First-principles data

formula & symmetry & system & functional & remark & γ_surf [J/m2] \\
\hline
HfPdSi(10-10) slab & P-62m & thickness t = 7.6 Å & rev-vdW-DF2 & doubtful: it includes the strain energy of another functional's geometry & 2.2 \\